| compound | case | functional | remark | result |
|---|---|---|---|---|
| H-terminated Si(111) (one H per surface Si atom) | etch step (*Si)3SiBr + HBr(g) → (*Si)2SiBr2 + *SiH (HBr breaking the Si-Si back bond), 1.15 nm² cell | HSE06-D3(BJ)//r2SCAN+rVV10 | not checked against measurements | adsorption energy before reaction (negative if bound) -0.25 eV |
| (101) surface of α-cristobalite SiO2 with 4.9 fluorine atoms per square nanometer | etch step (*O)SiF3 + FNO(g) → *ONO + SiF4(g) (FNO breaking the last Si-O back bond; once the site has reacted with 2 HF), 1.63 nm² cell | RPBE//r2SCAN+rVV10 | not checked against measurements | adsorption energy before reaction (negative if bound) -0.04 eV; reaction energy (from the separated reactants to the separated products) -0.30 eV; reaction energy (from the separated reactants to the separated products, at the best site found) -0.32 eV; reaction energy (from the separated reactants to the adsorbed products, before desorption) 0.04 eV; desorption energy of the gaseous product -0.34 eV |